First-principles data

[r2SCAN] orthorhombic NbP2 in Cmc21, no spin: theoretical density = 5.28 g/cm³, E_coh per atom = 5.11 eV per atom, density of states at the Fermi energy = 0.57 per eV per atom; vs measured: NbP2 (C2/m): density = 5.392 g/cm³ (X-ray)
[r2SCAN+rVV10] tetragonal FeNbO4 in I41md: theoretical density = 5.35 g/cm³, formation energy with respect to competing phases = 31 meV atom⁻¹, E_coh per atom = 6.25 eV per atom
[r2SCAN] hexagonal AcF3 in P63/m: theoretical density = 6.35 g/cm³, E_coh per atom = 6.05 eV per atom; vs measured: AcF3 (P-3c1): density = 7.88 g/cm³ (printed as specific gravity)
[r2SCAN] orthorhombic KLiCrO4 in I222: theoretical density = 2.46 g/cm³, formation energy with respect to competing phases = 74 meV atom⁻¹, E_coh per atom = 4.55 eV per atom
[r2SCAN+rVV10] orthorhombic Cs2Hg3Te4 in Pbcn, no spin: theoretical density = 6.73 g/cm³, E_coh per atom = 2.15 eV per atom
[r2SCAN] Y2Co2Ga in Immm: theoretical density = 6.44 g/cm³, formation energy with respect to competing phases = 70 meV atom⁻¹, E_coh per atom = 4.43 eV per atom, density of states at the Fermi energy = 0.35 per eV per atom
[r2SCAN] Ba2CuUO6 in I4/m: theoretical density = 7.51 g/cm³, formation energy with respect to competing phases = 19 meV atom⁻¹, E_coh per atom = 5.88 eV per atom
[r2SCAN] triclinic Tl3AlTe3 in P-1: theoretical density = 6.87 g/cm³, formation energy with respect to competing phases = 16 meV atom⁻¹, E_coh per atom = 2.84 eV per atom
[r2SCAN] rhombohedral Ti2MnCo2Ga in R-3m: theoretical density = 6.95 g/cm³, formation energy with respect to competing phases = 148 meV atom⁻¹, E_coh per atom = 4.43 eV per atom, density of states at the Fermi energy = 0.70 per eV per atom
[PBE] monoclinic BeB2O4 in P21/m: theoretical density = 3.07 g/cm³, E_coh per atom = 6.56 eV per atom
[r2SCAN] rhombohedral CaLuAgTe3 in R3m: theoretical density = 6.20 g/cm³, E_coh per atom = 3.96 eV per atom
[r2SCAN+rVV10] orthorhombic CsLuHf2O6 in Cmcm: theoretical density = 7.30 g/cm³, formation energy with respect to competing phases = 57 meV atom⁻¹, E_coh per atom = 7.08 eV per atom
[r2SCAN+U] rhombohedral TlFe2CrO6 in R3: theoretical density = 7.02 g/cm³, formation energy with respect to competing phases = 59 meV atom⁻¹
[r2SCAN+rVV10] monoclinic RbGeCl3 in P21/m: theoretical density = 2.97 g/cm³, formation energy with respect to competing phases = -28 meV atom⁻¹, E_coh per atom = 3.33 eV per atom
[r2SCAN+U] tetragonal PbVO3 in P4mm: theoretical density = 7.42 g/cm³, formation energy with respect to competing phases = 13 meV atom⁻¹
[r2SCAN+rVV10] orthorhombic KIrTaO6 in Imm2: theoretical density = 6.24 g/cm³, formation energy with respect to competing phases = 103 meV atom⁻¹, E_coh per atom = 5.66 eV per atom